1. (001) layered perovskite Sr2VO4 surface, 12.6 Å film: DFT (PBEsol) mean NN distance 2.101 Å, slab thickness between the outermost nuclei 10.24 Å, shortest interatomic contact 1.891 Å
2. (110) rock-salt LuSe surface in Fm-3m, 5.9 Å film: DFT (PBEsol) mean NN distance 2.723 Å, slab thickness between the outermost nuclei 4.093 Å, shortest interatomic contact 2.665 Å
3. Cu3Al2, (001)-oriented slab, about 8 Å thick ({210} on the underlying cubic axes), with Zn for the outermost Al: DFT (PBEsol) mean NN distance 2.453 Å, out-of-plane distance between the outermost atoms 7.065 Å, nearest-neighbor distance between a substituted site and the rest of the film 2.472 Å
4. TaWSi4, (010)-oriented slab, about 8 Å thick ({001} on the underlying tetragonal axes), with Al for the outermost Si: DFT (PBEsol) mean NN distance 2.622 Å, out-of-plane distance between the outermost atoms 6.686 Å, nearest-neighbor distance between a substituted site and the rest of the film 2.662 Å